r2SCAN predicts that RhCuGe₂ [Pmc2₁, #26] has an interband ε2 at 3 eV of 16 and an interband ε2 at 5 eV of 12.

r2SCAN gives Hf₂TiZnN [P4/mmm, #123] an interband ε2 at 0.5 eV of 20, an interband ε2 at 0.75 eV of 32, an interband ε2 at 1 eV of 23, an interband ε2 at 1.25 eV of 20, an interband ε2 at 1.5 eV of 20 and an interband ε2 at 2 eV of 19.

r2SCAN gives Ca₃RuC₄ [C2/m, #12] an interband ε2 at 3 eV of 10 and an interband ε2 at 5 eV of 3.4.

r²SCAN+rVV10 predicts that TlBi₂ [P6/mmm, #191] has an interband ε2 at 0.5 eV of 46, an interband ε2 at 0.75 eV of 46, an interband ε2 at 1 eV of 38, an interband ε2 at 1.25 eV of 23, an interband ε2 at 1.5 eV of 20 and an interband ε2 at 2 eV of 15.

r2SCAN predicts that TbCu₄Ag [F4̄3m, #216] has an interband ε2 at 3 eV of 9.5 and an interband ε2 at 5 eV of 6.1.

r2SCAN predicts that Sr₂Cu₃AuGe₄ [P4̄m2, #115] has an interband ε2 at 0.5 eV of 52, an interband ε2 at 0.75 eV of 38, an interband ε2 at 1 eV of 28, an interband ε2 at 1.25 eV of 23, an interband ε2 at 1.5 eV of 15 and an interband ε2 at 2 eV of 7.9.

r2SCAN predicts that Zr₂O [P3̄1m, #162] has an interband ε2 at 0.5 eV of 30, an interband ε2 at 0.75 eV of 33, an interband ε2 at 1 eV of 27, an interband ε2 at 1.25 eV of 21, an interband ε2 at 1.5 eV of 22 and an interband ε2 at 2 eV of 19.

r2SCAN gives Sc₄RhPd₂ [Cmmm, #65] an interband ε2 at 3 eV of 7.9 and an interband ε2 at 5 eV of 11.

r2SCAN predicts that Mo₈P₅ [Pm, #6] has an interband ε2 at 0.5 eV of 88, an interband ε2 at 0.75 eV of 62, an interband ε2 at 1 eV of 46, an interband ε2 at 1.25 eV of 39, an interband ε2 at 1.5 eV of 32 and an interband ε2 at 2 eV of 24.

r²SCAN+rVV10 gives PtTi₂Te₆ [P3̄1m, #162] an interband ε2 at 0.5 eV of 29, an interband ε2 at 0.75 eV of 20, an interband ε2 at 1 eV of 15, an interband ε2 at 1.25 eV of 16, an interband ε2 at 1.5 eV of 12 and an interband ε2 at 2 eV of 11.

r2SCAN predicts that Pd₈In₂Ge [Immm, #71] has an interband ε2 at 3 eV of 9.2 and an interband ε2 at 5 eV of 5.3.

r2SCAN gives Nb₆PtC₄ [Cmcm, #63] an interband ε2 at 0.5 eV of 87, an interband ε2 at 0.75 eV of 57, an interband ε2 at 1 eV of 45, an interband ε2 at 1.25 eV of 36, an interband ε2 at 1.5 eV of 28 and an interband ε2 at 2 eV of 20.

r2SCAN gives Ag3Au2Zn3 [Pmmm] an interband ε2 at 3 eV of 4.4 and an interband ε2 at 5 eV of 4.2.

r2SCAN gives La₃Zn₃Al₈ [Immm, #71] an interband ε2 at 0.5 eV of 71, an interband ε2 at 0.75 eV of 50, an interband ε2 at 1 eV of 45, an interband ε2 at 1.25 eV of 41, an interband ε2 at 1.5 eV of 33 and an interband ε2 at 2 eV of 30.

r²SCAN+rVV10 gives ZrTeSe2 [P21/m] an interband ε2 at 3 eV of 11 and an interband ε2 at 5 eV of 9.5.

r2SCAN predicts that Er5Tl3 [I4/mcm] has an interband ε2 at 3 eV of 9.2 and an interband ε2 at 5 eV of 9.3.